Calculated properties

| Formula | Space group | System | Functional | Remark | ΔE_sub [eV] |
|---|---|---|---|---|---|
| WCrCo2 | P4/mmm | Hf substituting for W, 1 in 8 | DFT-HSE06 | - | -0.20 |
| rocksalt GaN | Fm-3m | substitutional Hf impurity at the Ga site, sublattice concentration 1/27 | DFT (LDA) | doubtful: it includes the strain energy of another functional's geometry | -3.22 |
| ReW3Se8 | Imm2 | substitutional P impurity at the Se site (site 4 of 4), sublattice concentration 1/16 | DFT-HSE06 | doubtful: it includes the strain energy of another functional's geometry | -0.11 |
| Ir5TiMg2B2 | P4/mbm | substitutional Nb impurity at the Ti site, sublattice concentration 1/4 | BEEF-vdW | doubtful: it includes the strain energy of another functional's geometry | 1.02 |
| In2Ni8P | P4/mmm | substitutional Se impurity at the P site, sublattice concentration 1/4 | DFT-PBEsol | - | 1.65 |
| SnZrScC | P-3m1 | substitutional Nb impurity at the Sc site, sublattice concentration 1/8 | DFT-PBEsol | - | 0.02 |
| Lu4NiGa12 | Im-3m | Hf substituting for Lu, 1 in 8 | DFT-r2SCAN | doubtful | 0.95 |
| Mg3N2 | Ia-3 | substitutional Br impurity at the N site (site 2 of 2), sublattice concentration 1/16 | r2SCAN+rVV10 | - | 4.28 |
| ZrLi2K2Te4 | C2 | substitutional Hf impurity at the Zr site, sublattice concentration 1/4 | DFT-HSE06 | - | 0.15 |
| Zn5CdSe6 | C222 | substitutional Ga impurity at the Zn site (site 1 of 3), sublattice concentration 1/10 | SevenNet-0+D3(BJ) (machine-learned potential) | - | 0.26 |
| GeSi6C | Amm2 | substitutional Sn impurity at the Si site (next to 1 C), sublattice concentration 1/24 | DFT-PBEsol | - | 0.76 |
| delafossite CoPtO2 | - | substitutional Sb impurity at the Co site, sublattice concentration 1/7 | DFT-PBEsol | - | 2.53 |